DFT results

Formula & Method & Remark & Ru-F separation at the saddle point for the dissociating bond [angstrom] & Forming F-H bond distance at the TS [angstrom] & Imaginary frequency of the transition state (magnitude, rigid slab) [cm-1] & net Bader charge of the adsorbate at the transition state [e] & ZPE(TS) − ZPE(reactant state) [eV] \\
\hline
surface reaction RuF2(ads) + H(ads) → RuF(ads) + HF(ads) on Al/Ru-terminated RuAl(110) & rev-vdW-DF2 & the saddle is only one stage's, and another may be higher; DFT didn't follow the whole path & 2.15 & 1.23 & 994 & -1.29 & -0.05 \\